When a single Bi adatom on the Pt(100) surface is calculated with transition-state theory on r2SCAN+rVV10 (remark: this method missed its lab check on barriers), the rate per path of hopping in the easiest direction (25 °C) is 1.6e-06 s⁻¹, the rate per path of hopping in the easiest direction (100 °C) is 0.0069 s⁻¹, the rate per path of hopping in the easiest direction (250 °C) is 94 s⁻¹ and the rate per path of hopping in the easiest direction (400 °C) is 18000 s⁻¹.

When silver incorporated on the hafnium sublattice (Ag_Hf) in baddeleyite-type hafnia (charge +2, spin 1/2, about C1 symmetry, nucleus: O with 1 Ag at 2.10 Å and 3 Hf at 2.23 to 2.50 Å, 2.56 Å from the atom with the most spin) is calculated with DD-PBE0 on HSE06 geometries, the isotropic ¹⁷O hyperfine coupling a is -14.3 MHz, the axial ¹⁷O hyperfine coupling b (A∥ = a + 2b) is -10.6 MHz, the quadrupole coupling eQVzz/h of ¹⁷O is -7.70 MHz and the net spin on the atom (in its Voronoi cell) is 0.077 electrons.

When strontium incorporated on the aluminum sublattice (Sr_Al) in AlInP₂ (P4̄m2) (with the pure elements as reservoirs) is calculated with r2SCAN with HSE06 band edges (remark: not converged with the cell's size; not checked against measurements), the formation energy with Fermi level in mid gap is 0.91 eV and the most stable charge with Fermi level in mid gap is -1 e.

When a gain peak (mostly the antisymmetric N-C stretch of CH3 bonded to N) in the infrared difference spectrum (after less before, reacting groups only, field normal to the surface, 20 cm-1 line width) of the step Hf(NMe2)4 → Hf(NMe2)3* + NMe2* on clean AlN(101̄0) slab (0.9 nm² cell) is calculated with r2SCAN+rVV10 (remark: not checked against measurements; the product may have lower forms), the infrared intensity gained (per cell, as that of one line of the same height) is 14 km/mol.

When Be on Ga's site next to P on N's site in wurtzite GaN (P63mc) (charge 0, Cs symmetry, local vibrational mode: the 2nd highest of 6, mostly of atoms other than the defect's Be, in a phonon gap) is calculated with r²SCAN, the share of the mode's kinetic energy (on a P 2.22 Å from the defect's Be) is 0.66, the share of the mode's kinetic energy (on a nearby Ga, the higher in share of 2 such) is 0.12, the share of the mode's kinetic energy (on a nearby Ga, the lower in share of 2 such) is 0.06, the share of the mode's kinetic energy (on an N 1.74 Å from the defect's Be) is 0.04 and the share of the mode's kinetic energy (on an N 1.73 Å from the defect's Be) is 0.02.

When N on O's site in monoclinic ZrO2 (P21/c) (on the O site with 3 Zr neighbours at a mean 2.09 Å, net spin 1 μB at charge +4 and 0 μB at charge +3, in a metastable form at charge +4) is calculated with HSE06 (remark: it has rearranged away from the named sites; one charge is never the lowest (negative U); the spin is unsure; such energies were too low in their lab check), the vertical emission energy if radiative (electron capture at charge +4) is 2.51 eV and the vertical photoionization energy (electron release from charge +3) is 5.15 eV.

We ran PBEsol on HSE06 geometries on chromium incorporated on the silicon sublattice (Cr_Si) in sinoite (disilicon dinitride oxide) (charge -2, spin 2, about C1 symmetry, nucleus: Si with 1 O at 1.64 Å and 3 N at 1.65 to 1.74 Å, 2.97 Å from the atom with the most spin) (remark: the isotropic part lacks core polarization) and found that its isotropic ²⁹Si hyperfine coupling a is -6.32 MHz and its axial ²⁹Si hyperfine coupling b (A∥ = a + 2b) is -0.45 MHz.

When an O atom (bonded to 1 Ga and 3 Zn; 3.20 Å from the defect) at an O vacancy holding one H (charge -1; as H on metal; the missing O was bonded to 2 Ga and 1 Zn; nearest metals Ga at 1.9 Å, Zn at 2.1 Å, Ga at 2.6 Å, Zn at 3.0 Å and Zn at 3.1 Å) in a-Ga-Zn-O (cation ratio Ga:Zn = 1:1) is calculated with HSE06 on r2SCAN geometries (remark: such values missed their lab check; a learned potential made the glass; metals trap two of the electrons), the quadrupole coupling C_Q of ¹⁷O is -2.34 MHz.